Computed values

Calculations on a single Mn adatom at a B step (with a triangular microfacet) of Au(111) with DFT-PBEsol (remark: the same calculation in r2SCAN+rVV10 missed its lab check on barriers; the adatom is metastable, as it's lower once it enters or rearranges the surface) yield an activation energy for adatom hopping on the upper terrace of 0.082 eV, an energy barrier for hops parallel to the step, at its lower edge of 0.288 eV, a descent saddle-point energy for the hop mechanism, relative to the upper-edge adsorption site of 0.404 eV, a ΔE_ES for the hopping mechanism, E_TS(descent) − E_TS(terrace) of 0.304 eV, a downhill exchange barrier at the step, from the upper edge of 0.055 eV and an E_ES (exchange), descent saddle relative to terrace saddle of -0.045 eV.
Calculations on the aqueous conversion of [Ba(C2H7O7P2)(H2O)6]⁺ (dodecahedral, singlet, ligand bound by 2 phosphoryl O, protonated at alcohol O and phosphoryl O ×3) to [Ba(C2H7O7P2)(H2O)5]⁺ (dodecahedral, singlet, ligand bound by 1 alcohol OH and 2 phosphoryl O, protonated at coordinated alcohol O and phosphoryl O ×3) (balanced by liquid water; ligand, in any protonation state: 1-hydroxyethane-1,1-diphosphonate) with ωB97M-V/SMD//B3LYP-D4 with no outer waters (remark: not checked against measurements) yield a standard Gibbs free energy change at 25 °C of 2.2 kJ mol⁻¹.
With PBEsol ΔSCF on r2SCAN geometries, we obtain for an O atom (bonded to 1 Si at 1.60 Å and 1 Al at 1.72 Å with an angle of 123°; bonded to the added Al; 4.2 Å into the amorphous SiO2 from the electrode's outer plane) at Al on Si's site (3.0 Å into the amorphous SiO2 from the electrode's outer plane) in a stack of amorphous SiO2 between W(110) electrodes with 1.8 more O per nm² (remark: atoms' shifts narrowly missed their lab check; one small model of the interface; the stack has a lower, rebuilt form; includes a wider rearrangement of the stack) an O 1s chemical shift relative to the same atom in the absence of the defect of -1.38 eV, an initial-state component of the O 1s CLS vs. the same atom in the defect-free cell of -1.26 eV and a final-state (screening) contribution to the O 1s binding energy shift relative to the same atom in the defect-free structure of -0.12 eV.
Calculations on gaseous InH3(NMe3) (name: trihydrido(trimethylamine)indium) with binary-encounter-Bethe (BEB) theory on G0W0 levels//ωB97X-D3(BJ) (remark: this method missed its lab check) yield a σ_max (total electron-impact ionization) of 17.0 Å².
With HSE06 on r2SCAN geometries, we obtain for an O atom (bonded to 3 In and 1 Zn; 3.42 Å from the defect) at an O vacancy (charge 0; the missing O was bonded to 4 In; nearest metals In at 1.4 Å, In at 2.0 Å, In at 2.4 Å, In at 2.8 Å and Zn at 3.7 Å) in amorphous In-Zn oxide (In:Zn = 2:1) (remark: such values missed their lab check; a learned potential made the glass) an electric quadrupole coupling constant C_Q of the O-17 nucleus of -2.47 MHz.
With ωB97M-V/SMD//B3LYP-D4, we obtain for the aqueous cleavage of the In-N bond of InF2(H2O)-NHIn(OH)2(H2O) (a cluster model of InN) by H3PO4 (3 further explicit waters, etchant at 1 mol/L, a path on which the metal first binds the new group) (remark: this method missed its lab check; the metal has fewer neighbors than in many solids, so may react far more easily than its film; the metal may hold too few waters; ωB97M-V's barriers on metals are below measured ones; forms with a further bridge, which can be much lower, were left out) a gas-phase electronic energy term in the Gibbs free energy barrier ΔG‡ at 25 °C of 33.9 kJ mol⁻¹, an implicit solvation contribution to the free energy barrier at 25 °C of 42.4 kJ mol⁻¹, a zero-point energy contribution to the Gibbs free energy of activation at 25 °C of 3.2 kJ mol⁻¹, a thermal enthalpy component of the free energy barrier at 25 °C of -5.9 kJ mol⁻¹ and a ΔG‡ − ΔH‡ at 25 °C (entropic term, −TΔS‡) of 12.3 kJ mol⁻¹.
Calculations on an yttrium substitutional on hafnium complexed with a tungsten substitutional on hafnium in HfZrO4 (Pc) (polar orthorhombic phase, Hf and Zr in alternate (001) planes, charge -1, spin 1, about C1 symmetry, nucleus: Zr with 7 O at 2.05 to 2.24 Å, 3.43 Å from the atom with the most spin) with PBEsol on HSE06 geometries (remark: hardly checked against measurements for such a metal; the isotropic part is numerically unsure by about 3 MHz; the isotropic part lacks core polarization) yield a ⁹¹Zr isotropic hyperfine coupling constant of -9.49 MHz.
Calculations on a lone Co adatom on two epitaxial Ni monolayers strained to the in-plane lattice of the underlying Cu(100) with DFT-PBEsol (remark: the same calculation in r2SCAN+rVV10 missed its lab check on metal adatoms; the added element's arrangement is assumed) yield an adsorption energy referenced to the isolated gas-phase atom (negative if bound) of -4.873 eV.